r2SCAN run on MoRh4Pt3 (space group I4/mmm) finished: imaginary dielectric function ε2 (interband only) at 0.5 eV = 201, imaginary dielectric function ε2 (interband only) at 0.75 eV = 136, imaginary dielectric function ε2 (interband only) at 1 eV = 92, imaginary dielectric function ε2 (interband only) at 1.25 eV = 77, imaginary dielectric function ε2 (interband only) at 1.5 eV = 62, imaginary dielectric function ε2 (interband only) at 2 eV = 36
r2SCAN run on Sc4NiPt2 (space group R-3m) finished: imaginary dielectric function ε2 (interband only) at 3 eV = 9.3, imaginary dielectric function ε2 (interband only) at 5 eV = 9.1
r2SCAN run on cubic Laves phase NaAu2 finished: imaginary dielectric function ε2 (interband only) at 0.5 eV = 16, imaginary dielectric function ε2 (interband only) at 0.75 eV = 14, imaginary dielectric function ε2 (interband only) at 1 eV = 22, imaginary dielectric function ε2 (interband only) at 1.25 eV = 47, imaginary dielectric function ε2 (interband only) at 1.5 eV = 22, imaginary dielectric function ε2 (interband only) at 2 eV = 5.8
r2SCAN run on Ba2PtAu3 (space group Pmm2) finished: imaginary dielectric function ε2 (interband only) at 3 eV = 10, imaginary dielectric function ε2 (interband only) at 5 eV = 4.9
r2SCAN run on Ca3Ir2B (space group C2/c) finished: imaginary dielectric function ε2 (interband only) at 0.5 eV = 45, imaginary dielectric function ε2 (interband only) at 0.75 eV = 27, imaginary dielectric function ε2 (interband only) at 1 eV = 19, imaginary dielectric function ε2 (interband only) at 1.25 eV = 18, imaginary dielectric function ε2 (interband only) at 1.5 eV = 17, imaginary dielectric function ε2 (interband only) at 2 eV = 8.6
r2SCAN run on TiFe2Zn (space group P4/mmm) finished: imaginary dielectric function ε2 (interband only) at 3 eV = 17, imaginary dielectric function ε2 (interband only) at 5 eV = 5.3
r2SCAN run on WPt2 (space group Immm) finished: imaginary dielectric function ε2 (interband only) at 0.5 eV = 24, imaginary dielectric function ε2 (interband only) at 0.75 eV = 23, imaginary dielectric function ε2 (interband only) at 1 eV = 28, imaginary dielectric function ε2 (interband only) at 1.25 eV = 34, imaginary dielectric function ε2 (interband only) at 1.5 eV = 29, imaginary dielectric function ε2 (interband only) at 2 eV = 25
r²SCAN+rVV10 run on Ni2Te (space group P-3m1) finished: imaginary dielectric function ε2 (interband only) at 3 eV = 8.6, imaginary dielectric function ε2 (interband only) at 5 eV = 7.6